Formula & Space group & System & Functional & Remark & Result \\
\hline
Cl6 Na2 Sn1 Zn1 & R3 & - & r²SCAN & - & density 2.950 g/cm³; mean distance to the nearest neighbour 2.564 Å; lattice constant a 6.821 Å; lattice constant c 18.55 Å; mean distance from the Zn site to its 6 nearest neighbours 2.505 Å \\
Se2 Sr1 Zr1 & P6$_{3}$/mmc & - & r²SCAN & - & formation energy -1.70 eV per atom \\
Au2 Ba1 La1 Sn2 & P$\bar{3}$m1 & +0.5% [0001] uniaxial strain & GGA-PBEsol & - & density of states within about 0.2 eV of the Fermi level 0.449 states/eV per atom; energy relative to the unstrained cell 0.031 meV/atom; uniaxial stress, positive in tension 0.186 GPa \\
TiNb3B4 & Cm & - & r²SCAN & - & density 6.850 g/cm³; mean distance to the nearest neighbour 2.124 Å; lattice constant a 6.570 Å; lattice constant b 6.268 Å; lattice constant c 4.653 Å; β of the conventional cell 110.7 ° \\
Mo1 S2 Te2 Ti1 & P3m1 & - & r²SCAN+D3(BJ) & - & volume 22.3 Å³ per atom \\
Ge4 Ni1 Pd2 & R$\bar{3}$m & - & MACE-MPA-0 (machine-learned potential) & - & lowest optical phonon at the zone centre (negative if imaginary) 66.40 cm⁻¹ \\
HfTiMn4 & F-43m & - & PET-OMat-S (machine-learned potential) & - & volume 13.3 Å³ per atom \\
Ni1 V2 & Fmmm & - & GGA-PBEsol & - & bulk modulus 215 GPa \\
Ac1 Na2 Se4 Y1 & P2/m & - & GGA-PBEsol & - & volume 27.3 Å³ per atom \\
O1 P1 Y1 Zn1 & R$\bar{3}$m & - & GGA-PBEsol & without LO-TO splitting & highest zone-center phonon frequency 459 cm⁻¹ \\
Ba2 In1 O6 Ru1 & Fm$\bar{3}$m & biaxial ε$_{∥}$ = +0.5%, (111) plane & SevenNet-0 (machine-learned potential) & not the ground state; without LO-TO splitting & highest zone-center phonon frequency 697 cm⁻¹ \\
Zr2FeHg & P4/mmm & - & GGA-PBEsol & - & bulk modulus 124 GPa \\
Br2 I3 In1 K4 & C2/m & +2% [010] uniaxial strain & SevenNet-l3i5+D3(BJ) (machine-learned potential) & - & volume 40.3 Å³ per atom \\
Al1 As2 In3 Sb2 & P3m1 & - & GGA-PBEsol & - & bulk modulus 50 GPa \\
Au1 La1 Pd4 & Cmmm & - & PET-OMat-S (machine-learned potential) & - & bulk modulus 119 GPa \\
Al1 Cu6 Mg1 & P$\bar{6}$m2 & in the Cu$_{6}$ZnAl lattice & r²SCAN+D4 & - & density of states within about 0.2 eV of the Fermi level 0.300 states/eV per atom \\